DFT results

Calculations on substitutional C on Ge site 1 (3 Ge and 1 Si neighbors) in the film of the amorphous Ti$_{0.50}$(Si,Ge)0.50/Si$_{0.5}$Ge$_{0.5}$ contact (sample 17) with r2SCAN (VASP, relaxed) yield an E$_{seg}$ relative to the bulk of 0.44 eV, an electron barrier height shift of -0.100 eV and a volume expansion caused by the dopant of -19.8 Å³.

With r2SCAN (VASP, relaxed, k points: 4), we obtain for substitutional B on Si site 1 of plane 3, with 4 Si nearest neighbors, in sample 4 of an amorphous Ni$_{0.50}$Si$_{0.50}$ contact to Si an E$_{seg}$ relative to the bulk of -0.13 eV, an electron barrier height shift of 0.367 eV and a volume expansion caused by the dopant of -10.8 Å³.

Calculations on sample 4 of the contact of amorphous Ti$_{0.62}$(Si,Ge)0.38 on Si$_{0.5}$Ge$_{0.5}$ with Ge replaced by Se at plane 3, site 3 (3 Ge and 1 Si neighbours) with r2SCAN (our DFT code, on VASP's structure, k points: 4) yield an E$_{seg}$ relative to the bulk of -1.17 eV and an electron barrier height shift of -0.333 eV.

Calculations on substitutional Ga on Si site 1 of plane 3, with 4 Si nearest neighbors, in sample 7 of an amorphous Ti$_{0.50}$Si$_{0.50}$ contact to Si with HSE06+SOC yield an E$_{seg}$ relative to the bulk of -1.07 eV and an electron barrier height shift of 0.481 eV.